rhombohedral Ba₃V₂O₈ (barium orthovanadate) in #166 / r²SCAN+U / formation energy: -3.1 eV per atom
monoclinic KAsSeS in #8 / rev-vdW-DF2 / formation energy: -0.6 eV per atom
cubic intermetallic NaCaBi in #216 / r2SCAN meta-GGA / formation energy: -0.8 eV per atom
monoclinic N₃S₃Cl₃ in #11 / r²SCAN+D4 / formation energy: 0.2 eV per atom
tetragonal cesium tin bromide Cs₄Sn₃Br₁₂ in #83 / r²SCAN+rVV10 / formation energy: -1.4 eV per atom
trigonal In₃SeBr₇ in #156 / r²SCAN+rVV10 / formation energy: -0.9 eV per atom
triclinic Sb₆O₅Cl₈ in #1 / r²SCAN+D4 / formation energy: -1.2 eV per atom
trigonal barium bismuth oxide BaBi₂O₆ in #162 / DFT (PBE) / formation energy: -1.4 eV per atom